{"formula": "Ni2Pd3Pt3", "sg": "Immm, No. 71", "xc": "r²SCAN", "electronic DOS at the Fermi energy [per eV per atom]": 0.77}
{"formula": "Ca4PtCu", "sg": "C2/c, No. 15", "xc": "r²SCAN", "electronic DOS at the Fermi energy [per eV per atom]": 0.53}
{"formula": "Sr4CaMg2", "sg": "R-3m, No. 166", "xc": "r²SCAN", "electronic DOS at the Fermi energy [per eV per atom]": 1.13}
{"formula": "La2MnRhSi4", "sg": "Amm2, No. 38", "xc": "r²SCAN", "electronic DOS at the Fermi energy [per eV per atom]": 0.43}
{"formula": "LaYS2", "sg": "R3m", "xc": "r²SCAN", "electronic DOS at the Fermi energy [per eV per atom]": 0.23}
{"formula": "Ag4AuZn5", "sg": "P4/mmm, No. 123", "xc": "r²SCAN", "electronic DOS at the Fermi energy [per eV per atom]": 0.22}
{"formula": "Ba6Bi3O2", "sg": "I4/mmm, No. 139", "xc": "r2SCAN+rVV10", "electronic DOS at the Fermi energy [per eV per atom]": 0.54}
{"formula": "ZrNi5Al4", "sg": "P4/mmm, No. 123", "xc": "r²SCAN", "electronic DOS at the Fermi energy [per eV per atom]": 0.57}
{"formula": "AgGa6Al", "sg": "P-1, No. 2", "xc": "r²SCAN", "electronic DOS at the Fermi energy [per eV per atom]": 0.32}
{"formula": "SrRu4Sb12", "sg": "Im-3", "xc": "r²SCAN", "electronic DOS at the Fermi energy [per eV per atom]": 0.43}
{"formula": "NbMoGe", "sg": "Pnma", "xc": "r²SCAN", "electronic DOS at the Fermi energy [per eV per atom]": 0.67}
{"formula": "Mn2CoIn", "sg": "Imm2", "xc": "r²SCAN", "electronic DOS at the Fermi energy [per eV per atom]": 0.35}